[HSE06] Cd4 Hg2 S3 Se2 Te1 [No. 5], pressure: 4 GPa: maximum distance from Cd to its first-shell neighbors = 2.741 angstrom, relative volume variation = -6.413 %
[r²SCAN] ordered Cd0.5Hg0.5Se [No. 8], under biaxial strain of -1.5% in the (001) plane: maximum distance from Cd to its first-shell neighbors = 2.654 angstrom, lattice strain Δd/d0 of the (001) planes = 1.847 %
[HSE06] As1 Cd1 Sb1 Sr2 [No. 36], under biaxial strain of +1% in the (010) plane: maximum distance from Cd to its first-shell neighbors = 3.005 angstrom, lattice strain Δd/d0 of the (010) planes = -0.712 %
[HSE06] ordered CdS0.25Se0.75 [No. 31], pressure: 3 GPa: maximum distance from Cd to its first-shell neighbors = 2.619 angstrom, relative volume variation = -4.985 %
[HSE06] Ca2 Cd3 Se4 Te1 [No. 8], ε_[100] = +2.25%, uniaxial: maximum distance from Cd to its first-shell neighbors = 3.120 angstrom, average lateral strain = -0.598 %
[r²SCAN] ordered Mg0.4Cd0.6S [No. 44], under biaxial strain of +1% in the (100) plane: maximum distance from Cd to its first-shell neighbors = 2.562 angstrom, lattice strain Δd/d0 of the (100) planes = -0.950 %
[HSE06] Cd2 Mg1 S2 Se1 [No. 44], pressure: 3 GPa: maximum distance from Cd to its first-shell neighbors = 2.599 angstrom, relative volume variation = -4.735 %
[r²SCAN] Cd2 P3 Sb1 Sn2 [No. 5], under biaxial strain of +3% in the (010) plane: maximum distance from Cd to its first-shell neighbors = 2.818 angstrom, lattice strain Δd/d0 of the (010) planes = -3.433 %
[r²SCAN] Cd1 Pb2 S3 [No. 71], under biaxial strain of +1.5% in the (001) plane: maximum distance from Cd to its first-shell neighbors = 2.992 angstrom, lattice strain Δd/d0 of the (001) planes = -1.136 %
[HSE06] ordered CdSe0.6Te0.4 [No. 44], under biaxial strain of -0.8% in the (010) plane: maximum distance from Cd to its first-shell neighbors = 2.834 angstrom, lattice strain Δd/d0 of the (010) planes = 0.745 %